Simulation summary

Formula	Space group	Case	Functional	Remark	Work function Φ [eV]
(100) SrZn<sub>2</sub>AlSi surface	I4mm, #107	thickness t = 8.5 Å	SG4	-	3.48
(10-11) W<sub>7</sub>Cr<sub>6</sub> surface	R-3m, #166	thickness t = 12.4 Å	HSE	-	4.51
(101) La<sub>4</sub>AgAl surface	P4/mmm, #123	thickness t = 10.9 Å	r²SCAN	-	2.53
Ti<sub>2</sub>ZnN	-	thin film exposing the (10-10) face, thickness ~13 Å, Zr replacing the outermost Ti atoms	HSE	-	3.74
(10-10) Ca<sub>3</sub>RhGa<sub>3</sub>Ge<sub>2</sub> surface	P-62m, #189	thickness t = 17.8 Å	BEEF-vdW	-	3.20
(110) MgZr<sub>2</sub>Pt surface	P4mm, #99	thickness t = 11.7 Å	r²SCAN+SOC	-	3.88
(010) Sn<sub>5</sub>Se<sub>4</sub> surface	P2<sub>1</sub>/c, #14	thickness t = 5.7 Å	r²SCAN	doubtful	4.66
(100) SmZn<sub>2</sub>Al<sub>2</sub> surface	I4/mmm, #139	thickness t = 6.2 Å	GGA-PBEsol	not the ground state	3.84
(001) Ag<sub>2</sub>ZnF<sub>5</sub> surface	Cmcm, #63	thickness t = 15.9 Å	r²SCAN+D3(BJ)	-	7.02
Sr3Cu4Al2	C2/m	(110) surface, 12.0 Å film	GGA-PBEsol	-	2.87
(100) MoPt<sub>3</sub> surface	I4/mmm, #139	thickness t = 7.7 Å	r²SCAN	-	5.35
LaYAu<sub>4</sub>	-	thin film exposing the (101) face, thickness ~10 Å, Pd replacing the outermost Au atoms	HSEsol+SOC	-	3.85
(110) Ir<sub>5</sub>Pt surface	P4/mmm, #123	thickness t = 7.7 Å	HISS	-	5.91
(001) MnPd<sub>10</sub> surface	C2/m, #12	thickness t = 11.8 Å	r²SCAN+rVV10	-	4.77
Nb<sub>4</sub>CrSi<sub>3</sub>	-	thin film exposing the (101) face, thickness ~9 Å, V replacing the outermost Nb atoms	HISS	-	4.40
BaPdGeSi2(100)	No. 107	8.8 Å film	optPBE-vdW	-	3.77